r2SCAN+rVV10 run on CdCl₂ on ZrSe₂ (antiparallel heterobilayer, AbC AcB stacking), bottom-up stacking notation, uppercase anions, strained into a commensurate 1×1 cell (remark: not checked against measurements) finished: valence band maximum relative to the vacuum above (at Γ) = -5.964 eV, share of the valence band maximum on layer 1 from the bottom = 100 %, share of the valence band maximum on layer 2 from the bottom = 0.00 %, conduction band minimum relative to the vacuum above (at M) = -5.104 eV, share of the conduction band minimum on layer 1 from the bottom = 100 %, share of the conduction band minimum on layer 2 from the bottom = 0.00 %
optB86b-vdW run on bilayer of H-MoSeTe (Se-Mo-Te from the bottom) on H-MoSeTe (Te-Mo-Se from the bottom) in AbA BaB stacking, stacking notation starts at the bottom, capitals mark anions (remark: not checked against measurements) finished: valence band maximum relative to the vacuum above = -4.389 eV, conduction band minimum relative to the vacuum above = -3.707 eV
r2SCAN+rVV10 run on Ga₂SeTe₂ quintuple layer of α-In₂Se₃ type (Te-Ga-Te-Ga-Se from the top), reversed state with the fourfold cation uppermost, in-plane lattice held at the polar value, polar state having the fourfold cation beneath (remark: not checked against measurements; the polar form is unstable) finished: valence band maximum relative to the vacuum above (at 0.09 of the way from Γ to M) = -4.355 eV, conduction band minimum relative to the vacuum above (at 0.91 of the way from Γ to M) = -3.811 eV
rev-vdW-DF2 run on bilayer of GaSe-type GaInSe2 (Se-In-Ga-Se from the bottom) on ZrSe2 in AbC AbbA stacking, bottom-up stacking notation, uppercase anions, strained into a commensurate 1×1 cell (remark: not checked against measurements) finished: valence band maximum relative to the vacuum above = -5.613 eV, conduction band minimum relative to the vacuum above = -5.017 eV
LDA run on bilayer of GaSe-type GaInSe2 (Se-In-Ga-Se from the bottom) on SnSe2 in AbC BaaB stacking, bottom-up stacking notation, uppercase anions, strained into a commensurate 1×1 cell (remark: not checked against measurements) finished: valence band maximum relative to the vacuum above = -5.763 eV, conduction band minimum relative to the vacuum above = -5.259 eV
LDA run on a bilayer of SnSSe (S-Sn-Se from the bottom) in AbC BcA stacking, sites lettered from the bottom, anions in capitals (remark: not checked against measurements) finished: valence band maximum relative to the vacuum above = -5.913 eV, conduction band minimum relative to the vacuum above = -5.477 eV
r2SCAN+rVV10 run on single ZrS₂ sheet placed on a single polar sheet of CuBiP₂S₆, √3×√3-on-1×1 heterostructure, rotation angle θ = 30°, misfit strain in the polar layer, which is polarized away from the ZrS₂ on its Cu-free side (remark: not checked against measurements) finished: valence band maximum relative to the vacuum above (at 0.47 of the way from Γ to M in the supercell's folded zone) = -6.463 eV, share of the valence band maximum on layer 1 from the bottom = 98 %, share of the valence band maximum on layer 2 from the bottom = 2 %, conduction band minimum relative to the vacuum above (at M in the supercell's folded zone) = -5.287 eV, share of the conduction band minimum on layer 1 from the bottom = 1 %, share of the conduction band minimum on layer 2 from the bottom = 99 %
optB86b-vdW run on HfSSe (Se-Hf-S upward) on HfSe₂, AbC AcB stacked heterobilayer, bottom-up stacking notation, uppercase anions, strained into a commensurate 1×1 cell (remark: not checked against measurements) finished: valence band maximum relative to the vacuum above = -5.434 eV, conduction band minimum relative to the vacuum above = -5.121 eV
rev-vdW-DF2 with spin-orbit coupling run on a 6-layer stack of WSe2 in AbA CaC BcB CaC AbA BcB stacking, sites lettered from the bottom, anions in capitals (remark: not checked against measurements) finished: valence band maximum relative to the vacuum above (at K) = -5.085 eV, share of the valence band maximum on layer 1 from the bottom = 0.00 %, share of the valence band maximum on layer 2 from the bottom = 0.00 %, share of the valence band maximum on layer 3 from the bottom = 0.00 %, share of the valence band maximum on layer 4 from the bottom = 0.00 %, share of the valence band maximum on layer 5 from the bottom = 1 %
HSE06 on r2SCAN+rVV10 geometries run on an SnS-type monolayer of GeTe, relaxed from a polar start (remark: not checked against measurements) finished: valence band maximum relative to the vacuum above (at 0.75 of the way from Γ to X) = -4.360 eV, conduction band minimum relative to the vacuum above (at 0.80 of the way from Γ to Y) = -3.178 eV
PBEsol with spin-orbit coupling run on an NbOI2-type monolayer of TaOClI (Cl and I on alternate bridges, with the metals paired across Cl), relaxed from a polar start (remark: not checked against measurements; it has no polar well) finished: valence band maximum relative to the vacuum above (at 0.08 of the way from X to S) = -5.445 eV, conduction band minimum relative to the vacuum above (at Y) = -4.661 eV